DD-PBE0 on HSE06 geometries predicts that the Ca_{Ga}–S_{N} pair in α-gallium(III) nitride (charge +1, spin 1/2, about Cs symmetry, nucleus: Ga with 4 N at 1.93 to 1.95 Å, 3.34 Å from the atom with the most spin) (remark: the isotropic part lacks core polarization) has a gallium-69 contact hyperfine constant of -11.1 MHz and a dipolar hyperfine coupling T(⁶⁹Ga) (A∥ = A_iso + 2T) of 0.53 MHz.